{"formula": "F on O's site in amorphous Ga2O3", "case": "at an O site originally bonded to Ga at 1.82 Å, Ga at 1.91 Å, Ga at 1.95 Å", "xc": "HSE06 (relaxed in HSE06)", "remark": "a learned potential made the glass; not checked against measurements; one site in one model", "Fermi level, counted upwards from the conduction band minimum, at which the ion takes two electrons and parts into a neutral O vacancy and a distant ion (charge +1) [eV]": 0.18}